DFT results

a-Si3N4 surface bearing 4.3 NH2 groups and 4.3 NH groups per nm², reaction C2H5S2* + H* → ethanedithiol at a full inhibitor layer of 1,2-ethanedithiol (bound by ethanedithiol + NH2* → C2H5S2* + NH3; 3.4 per nm²), 1.16 nm² periodic slab model | r²SCAN+rVV10 (remark: one patch of a glass that a learned potential made; the reference surface relaxed to a lower form; the slab has a lower form) | H-S distance at the transition state (a bond that the reaction forms): 1.45 Å | N-H distance at the transition state (a bond that the reaction breaks): 1.69 Å | S-Si distance at the transition state (a bond that the reaction breaks): 2.34 Å | lower bound on the transition state's imaginary frequency: 659 cm-1
the reaction CHCHCHCO* → CHCHCHC* + O* on Cu(111) | r²SCAN+rVV10//rev-vdW-DF2 (remark: the same calculation in rev-vdW-DF2 missed its lab check) | activation barrier from the adsorbed reactant: 1.47 eV
decomposition of adsorbed CH3CC to adsorbed CH2CC and adsorbed H on the nitrogen-terminated (10-11) face of ε-TaN | harmonic transition-state theory on optB88-vdW//rev-vdW-DF2 (remark: the same calculation in rev-vdW-DF2 missed its lab check on barriers) | log10 of the forward rate constant in s⁻¹ (200 °C): 8.5 | log10 of the forward rate constant in s⁻¹ (300 °C): 9.3 | log10 of the forward rate constant in s⁻¹ (400 °C): 9.9 | log10 of the backward rate constant in s⁻¹ (300 °C, per site at unit coverages): 1.3
gaseous IrCp(CO)(PH3), name: carbonyl(cyclopentadienyl)(phosphine)iridium | ωB97X-D3(BJ) | shortest Ir-C distance (center to ligand): 1.838 Å | longest Ir-C distance (center to ligand): 2.298 Å | Ir-P distance: 2.204 Å | C-Ir-Cp angle: 139 degrees | C-Ir-P angle: 87 degrees | Cp-Ir-P angle: 134 degrees
silicon (001) (clean, 2x1 reconstruction), band of the Si-H stretch of SiH2 bonded to Ge and Si (one mode per cell) at the reacting site after the step Si2H6(g) → Si2H5* + H* (at the two atoms of one dimer (bare Si and bare Ge)), slab model with a cell area of 2.4 nm² | PBEsol (remark: the product may have lower forms) | mean length of the stretching bonds: 1.502 Å
In-Ga-Zn oxide (amorphous, 10:1:1 metal atomic ratio), In atom (bonded to 4 O; to 5 O without the defect; 2.14 Å from the defect) at an O vacancy holding one H (charge -1; as H on metal; the missing O was bonded to 3 In; nearest metals Ga at 1.6 Å, In at 2.1 Å, In at 2.1 Å, In at 2.2 Å and In at 3.9 Å) | r2SCAN (remark: not checked against measurements; a learned potential made the glass; it may ionize in a larger cell; metals trap two of the electrons, and in HSE06 such forms are almost never as stable as charge +1; without the cell's charged background, about 0.2 eV higher per unit of positive charge; with the core hole its sign may differ) | initial-state In 1s binding-energy shift (relative to its element's mean in the defect-free film): 0.74 eV | initial-state In 1s binding-energy shift (relative to the same atom without the defect): 0.36 eV
Zr2Zn in I4/mmm, geometry optimized at the r²SCAN level | HSE06 + Boltzmann transport with a constant mean free path (remark: not checked against measurements; the lattice has imaginary phonons at 295 K in one or more functionals) | transverse orbital magnetoresistance Δρ/ρ (averaged over three axes, with field times mean free path at 100 T nm): 0.81 % | transverse orbital magnetoresistance Δρ/ρ (averaged over three axes, with field times mean free path at 1000 T nm): 32 % | longitudinal orbital magnetoresistance Δρ/ρ (averaged over three axes, with field times mean free path at 100 T nm): 0.42 % | longitudinal orbital magnetoresistance Δρ/ρ (averaged over three axes, with field times mean free path at 1000 T nm): 19 %
amorphous MoO3 with 4.1 × 10¹⁴ OH/cm² (model of Mo native oxide), reaction O-H* + MoO2Cl2 → O-MoO2Cl* + HCl at a full inhibitor layer of (dimethylamino)trimethylsilane (bound by SiMe3(NMe2) + H* → SiC3H9* + C2H7N; 2.7 per nm²), less one molecule per cell,, 1.46 nm² surface unit cell, gas-phase pressure of 10 Pa | transition-state theory on rev-vdW-DF2//r²SCAN+rVV10 (remark: not checked against measurements; a structure isn't fully relaxed; from a constrained structure, not a true saddle; one patch of a glass that a learned potential made; with estimated vibrations) | log10 of the net rate per site in s⁻¹, ignoring competing reactions (250 °C): -0.7 | log10 of the net rate per site in s⁻¹, ignoring competing reactions (400 °C): -0.8 | log10 of the net rate per site in s⁻¹, ignoring competing reactions (550 °C): -0.8